DFT results

Q: What does DFT (PBE) give for the (11-20) trigonal Be2BiI surface in P3m1, no. 156 (6.2 Å film) (remark: doubtful: the cells may differ in a second way, such as a distortion that only some of them made, so their differences needn't come from the stated change)?
A: The electron affinity χ is 3.9 eV.

Q: What does DFT (PBEsol) give for the (010) monoclinic HfZrO4 surface in P21/m, no. 11 (3.6 Å film)?
A: The ionization potential (IP) is 6.1 eV.

Q: What does PET-OMat-S (machine-learned potential) give for the (11-20) trigonal InAl3N4 surface in P3m1, no. 156 (6.4 Å film)?
A: The surface energy σ is 1.6 J/m².

Task: estimate the DFT (PBEsol) result for a neutral hafnium-on-tin antisite (site 2 of 2) in monoclinic HfSnO4 in Cm, no. 8 (36-atom cell).
Answer: mean outward displacement of first-shell atoms from the defect site 0.006 Å and greatest distance moved by any host atom 0.066 Å